First-principles data

1. amorphous SiO2 with 4.1 OH per nm², reaction O-H* + HfCpCl3 → O-HfCl3* + CpH (HfCpCl3 = trichloro(cyclopentadienyl)hafnium) at a full inhibitor layer of bis(dimethylamino)dimethylsilane (bound by SiMe2(NMe2)2 + H* → SiC4H12N* + C2H7N; 2.1 per nm²), 1.45 nm² cell, gas at 10 Pa: transition-state theory on rev-vdW-DF2//r²SCAN+rVV10 (remark: not checked against measurements; an unconfirmed saddle; one patch of a glass that a learned potential made; the slab has a lower form; with estimated vibrations) base-10 logarithm of the unimolecular rate constant from the adsorbed state in s⁻¹ at 250 °C -8.8
2. non-crystalline Si₃N₄ with 4.3 surface NH₂ and 4.3 surface NH per square nanometer, reaction Hf(NEtMe)4 → HfC12H32N4* (in which the surface's N-Si bond parts; Hf(NEtMe)4 = tetrakis(ethylmethylamido)hafnium), A = 2.33 nm², P = 10 Pa: transition-state theory on ωB97M-V//r²SCAN+rVV10 (remark: r2SCAN+rVV10 missed its lab check on sticking probabilities; its edge-sharing tetrahedra may be unusually reactive; one patch of a glass that a learned potential made; other bonds change too; the slab has a lower form; with estimated vibrations) base-10 logarithm of the unimolecular rate constant from the adsorbed state in s⁻¹ at 250 °C -0.8
3. clean (110) surface of tungsten, reaction MoCl5 → MoCl4* + Cl* at a full inhibitor layer of HCOOH (bound by HCOOH → CHO2* + ½ H2; 7.4 per nm²), A = 1.48 nm², P = 10 Pa: transition-state theory on optB88-vdW//r²SCAN+rVV10 (remark: not checked against measurements; from a constrained structure, not a true saddle; the inhibitors move aside, over an unknown barrier; the top may be a constrained point on the way into the layer; with estimated vibrations) base-10 logarithm of the unimolecular rate constant from the adsorbed state in s⁻¹ at 400 °C 3.2
4. amorphous HfO₂ with 6.7 OH/nm², reaction Hf(NMe2)4 → HfC8H24N4(H)* (in which the surface's O-H bond parts, with what it took from the surface in brackets; Hf(NMe2)4 = tetrakis(dimethylamido)hafnium) at a full inhibitor layer of 3-hexyne (bound by hexyne + H* → C6H11*; 2.5 per nm²), less one molecule per cell,, A = 1.19 nm², P = 10 Pa: transition-state theory on optB88-vdW//r²SCAN+rVV10 (remark: not checked against measurements; an unconfirmed saddle; one patch of a glass that a learned potential made; with estimated vibrations) base-10 logarithm of the unimolecular rate constant from the adsorbed state in s⁻¹ at 250 °C 9.9
5. amorphous Al₂O₃ with 7.2 OH/nm², reaction O-H* + MoO2Cl2 → O-MoO2Cl* + HCl at a full inhibitor layer of ethanol (bound by EtOH + OH* → C2H5O* + H2O; 5.4 per nm²), less one molecule per cell,, A = 1.11 nm², P = 10 Pa: transition-state theory on optB88-vdW//r²SCAN+rVV10 (remark: not checked against measurements; one patch of a glass that a learned potential made; the slab has a lower form; with estimated vibrations) base-10 logarithm of the unimolecular rate constant from the adsorbed state in s⁻¹ at 400 °C 8.3